Compound, Symmetry, experimental value, Theory, Result
In6TeO12, "R-3, no. 148", -, r2SCAN+rVV10, D_calc 7.23 g/cm^3; ΔE vs. competing phases -1 meV per atom; cohesive energy Ec 4.53 eV atom⁻¹
Ca3Ga3Al, "Imm2, no. 44", -, r2SCAN meta-GGA, D_calc 3.43 g/cm^3; ΔE vs. competing phases 26 meV per atom; cohesive energy Ec 3.12 eV atom⁻¹; N(EF) 0.44 per eV per atom
Mg2HgS3, "Fdd2, no. 43", -, r2SCAN+rVV10, D_calc 4.08 g/cm^3; ΔE vs. competing phases 56 meV per atom; cohesive energy Ec 3.42 eV atom⁻¹
Sr3In2P4, "Pnnm, no. 58", "density = 4.28 g/cm³ (orthorhombic, X-ray density)", r2SCAN meta-GGA, D_calc 4.20 g/cm^3; ΔE vs. competing phases -14 meV per atom; cohesive energy Ec 3.66 eV atom⁻¹
KBa3Bi4O12, Pmm2, -, r2SCAN meta-GGA, D_calc 7.61 g/cm^3; ΔE vs. competing phases 0 meV per atom; cohesive energy Ec 4.31 eV atom⁻¹; N(EF) 0.11 per eV per atom
Zr2AsTe2, "R-3m, no. 166", -, r2SCAN+D4, D_calc 6.42 g/cm^3; ΔE vs. competing phases -16 meV per atom; N(EF) 0.34 per eV per atom
δ-NiIn, -, -, r2SCAN meta-GGA, D_calc 9.54 g/cm^3; ΔE vs. competing phases 110 meV per atom; cohesive energy Ec 3.62 eV atom⁻¹; N(EF) 0.43 per eV per atom
Ag3SbO4, "P41, no. 76", -, r2SCAN meta-GGA, D_calc 7.58 g/cm^3; ΔE vs. competing phases 4 meV per atom; cohesive energy Ec 3.59 eV atom⁻¹
Y2B3C2, "Cmmm, no. 65", -, r2SCAN meta-GGA, D_calc 4.59 g/cm^3; ΔE vs. competing phases 3 meV per atom; N(EF) 0.29 per eV per atom
CaNdAlO4, "I4mm, no. 107", "CaNdAlO4 (K2NiF4 type, I4/mmm): density = 5.52 g/cm³", HSE06 hybrid DFT, D_calc 5.59 g/cm^3; ΔE vs. competing phases 10 meV per atom
MnFeAs, "P-62m, no. 189", -, r2SCAN meta-GGA, D_calc 7.26 g/cm^3; ΔE vs. competing phases 91 meV per atom; cohesive energy Ec 3.79 eV atom⁻¹; N(EF) 0.40 per eV per atom
Cs6PbSe4, "P63mc, no. 186", -, r2SCAN+rVV10, D_calc 4.66 g/cm^3; ΔE vs. competing phases -22 meV per atom; cohesive energy Ec 2.94 eV atom⁻¹